DFT results

Within r²SCAN, Y7 Zn3 in Amm2 is found to have a bulk modulus B_0 of 48 GPa.

HfP₂O₇ (hafnium pyrophosphate) in P2₁/c was studied in r²SCAN, where its minimum phosphorus–oxygen bond distance d_min equals 1.51 angstrom and its minimum hafnium–oxygen bond distance d_min equals 2.04 angstrom.

Within r²SCAN, CsPu(AsO4)2 in P-3 is found to have a ΔE_hull of 16 meV atom⁻¹, a cohesive energy of the solid of 4.65 eV per atom, a D_calc of 4.82 g/cm^3 and a SOC-corrected formation energy of -1.984 eV per atom.

Within r2SCAN+rVV10, Na3CePu2Se6 in C2/m is found to have a largest spin magnetic moment in an atom-centered sphere of 4.82 μB.

Cr1 F4 In1 in C2/c was studied in r2SCAN+U, where its net magnetic moment μ equals 0.00 Bohr magnetons per atom.

Within r²SCAN, Hf2 Mn1 Sb5 Zr8 in I422 is found to have a number of 5s electrons per antimony atom in filled states of 1.4, a band center ε_5s − E_F of occupied Sb states of -10.41 eV, a number of 5p electrons per antimony atom in filled states of 3.6 and a band center ε_5p − E_F of occupied Sb states of -3.82 eV.

Within r²SCAN, Al1 Ca1 Ga1 Ir1 in Cmc2₁ is found to have an electronic density of states at the Fermi level N(E_F) of 0.46 per eV per atom.

H6 O6 Pt1 Rb2 in P3̄ was studied in r2SCAN+rVV10, where its O NQCC (absolute value) equals 8.07 MHz, its frequency of the uppermost O NQR line equals 2.25 MHz, its zz component of the H electric-field-gradient tensor in its principal axis system equals 3.63 ×10²¹ V/m², its EFG asymmetry (H) equals 0.10, its H NQCC (absolute value) equals 0.251 MHz and its frequency of the uppermost H NQR line equals 0.195 MHz.